compound & space group & case & method & electron affinity χ [eV] \\
\hline
RbSb2Se4 & P-1 & (001) surface, 9.3 Å film & HSE06 & 3.16 \\
AgPb2ClBr4 & C2/m & (100) slab, 11.9-Å-thick slab & GGA-PBEsol & 4.44 \\